DFT results

Crystal & Theory & Remark & Activation barrier from the adsorbed reactant [eV] \\
\hline
the reaction CH2CH2CH2C* → CHCH2CH2C* + H* on Ru(0001) & rev-vdW-DF2 & this method missed its lab check & 0.36 \\